Calculated properties

| compound | system | theory | remark | result |
|---|---|---|---|---|
| 2-atom Pd cluster on the bare GaN(10-10) surface | lowest form found, unreacted with the surface | rev-vdW-DF2 | the same calculation in r2SCAN+rVV10 missed its lab check | −E_form per atom of the adsorbed cluster, relative to isolated adatoms (positive = stable) 0.17 eV; energy required to detach a single atom from the cluster onto the bare surface as an isolated adatom 0.34 eV; energy per atom above the bulk-metal reference 1.14 eV; per-atom atomisation energy of the adsorbed cluster into gas-phase atoms, leaving the clean slab 2.88 eV |
| Au_6 cluster supported on a WS2 monolayer | lowest form found, unreacted with the surface | HSE06+D3(BJ)//r2SCAN+rVV10 | the same calculation in r2SCAN+rVV10 missed its lab check; the flat form isn't level | −E_form per atom of the adsorbed cluster, relative to isolated adatoms (positive = stable) 1.43 eV; per-atom atomisation energy of the adsorbed cluster into gas-phase atoms, leaving the clean slab 2.32 eV; energy required to break up into separate 4- and 2-atom clusters on the surface 1.72 eV |
| Rh3 cluster adsorbed on Si(110) with 1 ML H (H to top Si atom ratio of 1:1) | lowest form found, including any reaction with the surface | PBEsol | the same calculation in r2SCAN+rVV10 missed its lab check; it reacts with the surface, and a lower structure may well be missing | −E_form per atom of the adsorbed cluster, relative to isolated adatoms (positive = stable) 0.65 eV; energy per atom above the bulk-metal reference 0.64 eV; per-atom atomisation energy of the adsorbed cluster into gas-phase atoms, leaving the clean slab 6.03 eV |
| 2-atom Ir cluster on the bare RuO2(110) surface | lowest form found, unreacted with the surface | r2SCAN+rVV10 | this method missed its lab check; rests on an intact structure that is metastable against reacting with the surface; the slab's magnetism may be an artefact; a cluster changed between flat and heaped in this method | −E_form per atom of the adsorbed cluster, relative to isolated adatoms (positive = stable) 0.75 eV; energy required to detach a single atom from the cluster onto the bare surface as an isolated adatom 1.50 eV; energy per atom above the bulk-metal reference 2.88 eV; per-atom atomisation energy of the adsorbed cluster into gas-phase atoms, leaving the clean slab 4.70 eV |
| a 3-atom Rh cluster on monolayer h-BN | lowest form found, unreacted with the surface | PBEsol | the same calculation in r2SCAN+rVV10 missed its lab check | −E_form per atom of the adsorbed cluster, relative to isolated adatoms (positive = stable) 1.41 eV; energy required to detach a single atom from the cluster onto the bare surface as an isolated adatom 2.31 eV; energy per atom above the bulk-metal reference 3.57 eV; per-atom atomisation energy of the adsorbed cluster into gas-phase atoms, leaving the clean slab 3.10 eV |
| In_3 on tetragonal W2N (β-Mo2N type), clean (001) surface | lowest form found, unreacted with the surface | RPBE | the same calculation in r2SCAN+rVV10 missed its lab check; the surface is metastable, as it has a lower form | −E_form per atom of the adsorbed cluster, relative to isolated adatoms (positive = stable) -0.01 eV; energy required to detach a single atom from the cluster onto the bare surface as an isolated adatom 0.19 eV; per-atom atomisation energy of the adsorbed cluster into gas-phase atoms, leaving the clean slab 2.50 eV |
| Nb_2 cluster adsorbed on W(110) | lowest form found, unreacted with the surface | r2SCAN+rVV10 | this method missed its lab check | −E_form per atom of the adsorbed cluster, relative to isolated adatoms (positive = stable) 0.20 eV; energy required to detach a single atom from the cluster onto the bare surface as an isolated adatom 0.39 eV; energy per atom above the bulk-metal reference 0.24 eV; per-atom atomisation energy of the adsorbed cluster into gas-phase atoms, leaving the clean slab 6.52 eV |
| Rh_3 cluster on the clean Ti-terminated TiN(111) surface | lowest form found, unreacted with the surface | PBEsol | the same calculation in r2SCAN+rVV10 missed its lab check; includes a change of the slab's own moment; the slab's magnetism may be an artefact | −E_form per atom of the adsorbed cluster, relative to isolated adatoms (positive = stable) 0.10 eV; energy required to detach a single atom from the cluster onto the bare surface as an isolated adatom 0.21 eV; energy per atom above the bulk-metal reference -0.51 eV; per-atom atomisation energy of the adsorbed cluster into gas-phase atoms, leaving the clean slab 7.19 eV |
| W_4 on hydroxylated α-Al2O3(0001) (15.3 bridging OH nm⁻²) | lowest form found, unreacted with the surface | PBEsol | the same calculation in r2SCAN+rVV10 missed its lab check; may include a change of the surface itself; rests on an intact structure that is metastable against reacting with the surface | −E_form per atom of the adsorbed cluster, relative to isolated adatoms (positive = stable) 3.86 eV; energy required to detach a single atom from the cluster onto the bare surface as an isolated adatom 5.49 eV; energy per atom above the bulk-metal reference 4.17 eV; per-atom atomisation energy of the adsorbed cluster into gas-phase atoms, leaving the clean slab 4.98 eV; energy required to break up into separate 2- and 2-atom clusters on the surface 6.03 eV |
| W_2 cluster adsorbed on Cu(111) | lowest form found, unreacted with the surface | RPBE | the same calculation in r2SCAN+rVV10 missed its lab check | −E_form per atom of the adsorbed cluster, relative to isolated adatoms (positive = stable) 1.59 eV; energy required to detach a single atom from the cluster onto the bare surface as an isolated adatom 3.18 eV; energy per atom above the bulk-metal reference 3.44 eV; per-atom atomisation energy of the adsorbed cluster into gas-phase atoms, leaving the clean slab 4.21 eV |
| 2-atom Rh cluster on bare bixbyite In2O3(111) | lowest form found, including any reaction with the surface | PBEsol | the same calculation in r2SCAN+rVV10 missed its lab check; it reacts with the surface, and a lower structure may well be missing | −E_form per atom of the adsorbed cluster, relative to isolated adatoms (positive = stable) 0.80 eV; energy per atom above the bulk-metal reference 2.13 eV; per-atom atomisation energy of the adsorbed cluster into gas-phase atoms, leaving the clean slab 4.55 eV |
| rhodium cluster (n = 6) on a bare alpha-phase MoO3(010) substrate | lowest form found, unreacted with the surface | rev-vdW-DF2 | the same calculation in r2SCAN+rVV10 missed its lab check | −E_form per atom of the adsorbed cluster, relative to isolated adatoms (positive = stable) 0.48 eV; energy per atom above the bulk-metal reference 1.87 eV; per-atom atomisation energy of the adsorbed cluster into gas-phase atoms, leaving the clean slab 4.24 eV; energy required to break up into separate 4- and 2-atom clusters on the surface 0.55 eV; energy required to break up into separate 3- and 3-atom clusters on the surface 0.73 eV |
| W_n (n = 4) on an α-cristobalite SiO2(101) slab carrying 4.9 surface NH2 groups/nm² | lowest form found, unreacted with the surface | r2SCAN+rVV10 | this method missed its lab check; may include a change of the surface itself; rests on an intact structure that is metastable against reacting with the surface; the surface is metastable, as it has a lower form; the flat form isn't level | −E_form per atom of the adsorbed cluster, relative to isolated adatoms (positive = stable) 3.26 eV; energy required to detach a single atom from the cluster onto the bare surface as an isolated adatom 5.14 eV; energy per atom above the bulk-metal reference 4.15 eV; per-atom atomisation energy of the adsorbed cluster into gas-phase atoms, leaving the clean slab 4.20 eV; energy required to break up into separate 2- and 2-atom clusters on the surface 5.41 eV |
| a 3-atom Mo cluster on bare ZrN(100) | lowest form found, unreacted with the surface | RPBE | the same calculation in r2SCAN+rVV10 missed its lab check | −E_form per atom of the adsorbed cluster, relative to isolated adatoms (positive = stable) 1.03 eV; energy required to detach a single atom from the cluster onto the bare surface as an isolated adatom 1.38 eV; energy per atom above the bulk-metal reference 2.21 eV; per-atom atomisation energy of the adsorbed cluster into gas-phase atoms, leaving the clean slab 3.44 eV |
| Ti_5 cluster adsorbed on Mo(110) | lowest form found, unreacted with the surface | r2SCAN+rVV10 | this method missed its lab check | −E_form per atom of the adsorbed cluster, relative to isolated adatoms (positive = stable) 0.27 eV; energy required to detach a single atom from the cluster onto the bare surface as an isolated adatom 0.29 eV; energy per atom above the bulk-metal reference -0.24 eV; per-atom atomisation energy of the adsorbed cluster into gas-phase atoms, leaving the clean slab 5.12 eV; energy required to break up into separate 3- and 2-atom clusters on the surface 0.68 eV |
| Mo_2/Si0.5Ge0.5(100)-(2×1) with each surface dimer atom capped by one H | lowest form found, including any reaction with the surface | PBEsol | the same calculation in r2SCAN+rVV10 missed its lab check; an atom lies within the surface; includes the cost of raising sunken adatoms to the surface; it reacts with the surface, and a lower structure may well be missing | −E_form per atom of the adsorbed cluster, relative to isolated adatoms (positive = stable) 1.04 eV |